crystal, symmetry, system, method, remark, result
Sc2GeTe4, "I-4m2, no. 119", "(100) face, 8.7 Å thick film", PBEsol, -, calculated smallest direct gap 0.640 eV
Pb8Au3AgCa4, "I-42m, no. 121", -, PET-OMat-S (machine-learned potential), doubtful: it relaxed to a cell whose proportions differ from the given one's by over 8%, transverse speed of sound in a polycrystal 1.096 km/s; elastic Debye temperature 122.2 K